| Formula | Symmetry | Functional | Formation energy from the elements [eV per atom] |
|---|---|---|---|
| ScAsTe | No. 62 | HSE06 hybrid DFT | -1.14 |
| Nb-Ir compound NbIr | No. 51 | r2SCAN meta-GGA | -0.59 |
| Au-Zn compound Au3Zn | No. 187 | SevenNet-0 (machine-learned potential) | -0.13 |
| manganese zinc gallium oxide MnZnGa4O8 | No. 216 | DFT (PBEsol) | -1.85 |